Calculated properties

Task: estimate the HSE result for P on Si's site with added H near the interface of HfO2/SiO2 on Si(001) (3.1 Å into the Si from interface 1, the upper (001) face of Si against SiO2) (remark: one site in one model; this method missed its lab check).
Answer: isotropic P-31 hyperfine coupling of the atom with the most spin (charge state +1) 440.4 MHz